Task: estimate the BLYP result for vanadium on the hafnium site in rhombohedral Hf$_{6}$O (R$\bar{3}$) (site fraction 1/24).
Answer: density of states within about 0.4 eV of the Fermi energy 0.699 states/eV per atom

Task: estimate the DFT-PBEsol result for a Ta$_\text{Y}$ center (11-fold site) in hexagonal NiSb$_{2}$Y$_{6}$ (P$\bar{6}$2m) (site fraction 1/18).
Answer: density of states within about 0.4 eV of the Fermi energy 1.099 states/eV per atom and largest single-site spin moment (m$_{max}$) 0.000 μ_B

Q: What does DFT (r2SCAN) give for a Cd$_\text{Tl}$ center in tetragonal AgCl$_{6}$PdTl$_{2}$ (I4/m) (site fraction 1/6)?
A: The density of states within about 0.4 eV of the Fermi energy is 0.228 states/eV per atom.

Q: What does DFT (LDA) give for a neutral Vac$_\text{K}$ center (16-fold site) in rhombohedral K$_{8}$Na$_{3}$Tl$_{13}$ (R$\bar{3}$m) (supercell of 24 atoms) (remark: doubtful: the average over energy may be far from the value at the Fermi level itself, and can even change the other way)?
A: The density of states within about 0.4 eV of the Fermi energy is 0.514 states/eV per atom.

Q: What does OFR2 give for orthorhombic Ge$_{2}$NiTa$_{2}$Zr$_{4}$ (Amm2)?
A: The density of states within about 0.4 eV of the Fermi energy is 0.729 states/eV per atom.

Q: What does HSE12s give for a neutral C interstitial in Ti2TaFe (P4/mmm) (32-atom cell)?
A: The density of states within about 0.4 eV of the Fermi energy is 0.486 states/eV per atom.

Task: estimate the DFT-PBEsol result for a W$_\text{Ta}$ center in cubic C$_{4}$Nb$_{3}$Ta (Pm$\bar{3}$m) (site fraction 1/4).
Answer: density of states within about 0.4 eV of the Fermi energy 0.352 states/eV per atom

Q: What does hybrid DFT (HSE06) give for rhombohedral Ge$_{7}$Sn (R3)?
A: The density of states within about 0.4 eV of the Fermi energy is 0.170 states/eV per atom.

Task: estimate the DFT-PBEsol result for a neutral Vac$_\text{Au}$ center in orthorhombic Al$_{3}$Au$_{2}$Hf$_{2}$IrZr (Amm2) (supercell of 36 atoms).
Answer: density of states within about 0.4 eV of the Fermi energy 0.596 states/eV per atom

Q: What does SG4 give for a neutral Vac$_\text{In}$ center in cubic InIr$_{7}$ (Fm$\bar{3}$m) (supercell of 32 atoms) (remark: doubtful)?
A: The density of states within about 0.4 eV of the Fermi energy is 0.867 states/eV per atom.

Q: What does DFT (r2SCAN) give for a Si$_\text{C}$ center in rhombohedral CGaTi$_{2}$ (R3m) (site fraction 1/7)?
A: The density of states within about 0.4 eV of the Fermi energy is 0.406 states/eV per atom.

Q: What does DFT (r2SCAN) give for an In$_\text{Al}$ center in cubic AgAl (Fd$\bar{3}$m) (site fraction 1/16)?
A: The density of states within about 0.4 eV of the Fermi energy is 0.326 states/eV per atom.

Task: estimate the OFR2 result for a neutral Vac$_\text{Pt}$ center in orthorhombic Pt$_{2}$Se$_{2}$Y$_{7}$ (Imm2) (supercell of 33 atoms).
Answer: density of states within about 0.4 eV of the Fermi energy 0.880 states/eV per atom

Task: estimate the rMS-RPBEl result for a neutral Vac$_\text{Ti}$ center (site 2 of 3) in monoclinic Pt$_{4}$Si$_{4}$Ti$_{3}$Zr (Pm) (supercell of 24 atoms).
Answer: density of states within about 0.4 eV of the Fermi energy 0.515 states/eV per atom

Q: What does DFT (LDA) give for cubic AsMnRu$_{2}$ (Fm$\bar{3}$m)?
A: The density of states within about 0.4 eV of the Fermi energy is 0.692 states/eV per atom, the spin polarization near E$_{F}$ is 55.32 % and the largest single-site spin moment (m$_{max}$) is 3.157 μ_B.

Q: What does SG4 give for tetragonal Br$_{2}$Cl$_{4}$NbRb$_{2}$ (I4/mmm)?
A: The density of states within about 0.4 eV of the Fermi energy is 0.784 states/eV per atom.

Task: estimate the BEEF-vdW result for CuAgIn2Te4 (Pm).
Answer: density of states within about 0.4 eV of the Fermi energy 0.117 states/eV per atom

Task: estimate the SOGGA result for a Li$_\text{Au}$ center in triclinic Au$_{2}$Cu$_{13}$ (P$\bar{1}$) (site fraction 1/4).
Answer: density of states within about 0.4 eV of the Fermi energy 0.300 states/eV per atom

Task: estimate the hybrid DFT (HSE06) result for a neutral Zn$_\text{Zr}$ center in tetragonal ScZn$_{2}$Zr (P4/mmm) (supercell of 32 atoms).
Answer: density of states within about 0.4 eV of the Fermi energy 0.520 states/eV per atom

Task: estimate the GAM result for tetragonal AsSi$_{5}$Y$_{8}$ (I$\bar{4}$).
Answer: density of states within about 0.4 eV of the Fermi energy 0.590 states/eV per atom

Task: estimate the hybrid DFT (HSE06) result for orthorhombic CGe$_{5}$Si$_{2}$ (Cmm2) (remark: doubtful).
Answer: density of states within about 0.4 eV of the Fermi energy 0.034 states/eV per atom

Q: What does BEEF-vdW give for B substituting for C in V4AgGaC2 (P-6m2) (1 in 8)?
A: The density of states within about 0.4 eV of the Fermi energy is 0.637 states/eV per atom.

Q: What does HSEsol give for a neutral Vac$_\text{Ti}$ center (site 2 of 4) in monoclinic Nb$_{3}$Ti$_{4}$ (P2$_{1}$/m) (supercell of 28 atoms)?
A: The density of states within about 0.4 eV of the Fermi energy is 0.957 states/eV per atom.

Q: What does hybrid DFT (HSE06) give for a neutral Vac$_\text{Si}$ center (site 1 of 2) in orthorhombic C$_{2}$Ge$_{2}$Si$_{3}$Sn (Fmm2) (supercell of 32 atoms) (remark: doubtful: the cells may differ in a second way, such as a distortion that only some of them made, so their differences needn't come from the stated change)?
A: The density of states within about 0.4 eV of the Fermi energy is 0.166 states/eV per atom.

Q: What does DFT (r2SCAN) give for a P$_\text{C}$ center in a sheet of CNb$_{2}$Se$_{2}$ (site fraction 1/9)?
A: The density of states within about 0.4 eV of the Fermi energy is 0.216 states/eV per atom.

Q: What does optB88-vdW give for monoclinic Al$_{2}$AsSb (Cm)?
A: The density of states within about 0.4 eV of the Fermi energy is 0.308 states/eV per atom.

Task: estimate the DFT-PBEsol result for a Te$_\text{As}$ center in monoclinic AlAsIn$_{3}$N$_{3}$ (Pm) (site fraction 1/4).
Answer: density of states within about 0.4 eV of the Fermi energy 0.192 states/eV per atom

Task: estimate the DFT (r2SCAN) result for a neutral Cu vacancy in Mg3Y2Cu (R-3m) (24-atom cell).
Answer: density of states within about 0.4 eV of the Fermi energy 0.845 states/eV per atom

Q: What does hybrid DFT (HSE06) give for a neutral Sb$_\text{i}$ center in hexagonal Ga$_{3}$Hf$_{3}$Sb$_{3}$Ti$_{7}$ (P$\bar{6}$2m) (supercell of 32 atoms)?
A: The density of states within about 0.4 eV of the Fermi energy is 0.421 states/eV per atom.

Q: What does DFT-PBEsol give for monoclinic Ag$_{3}$In (C2/m)?
A: The density of states within about 0.4 eV of the Fermi energy is 0.300 states/eV per atom.

Task: estimate the DFT-PBEsol result for a S$_\text{C}$ center (next to 2 Hf, 3 Ta and 1 V) in monoclinic C$_{4}$HfTa$_{4}$V (P2/m) (site fraction 1/16).
Answer: density of states within about 0.4 eV of the Fermi energy 0.369 states/eV per atom

Q: What does hybrid DFT (HSE06) give for cubic CoHfRhSc (F$\bar{4}$3m)?
A: The density of states within about 0.4 eV of the Fermi energy is 0.311 states/eV per atom, the spin polarization near E$_{F}$ is 59.16 % and the largest single-site spin moment (m$_{max}$) is 1.712 μ_B.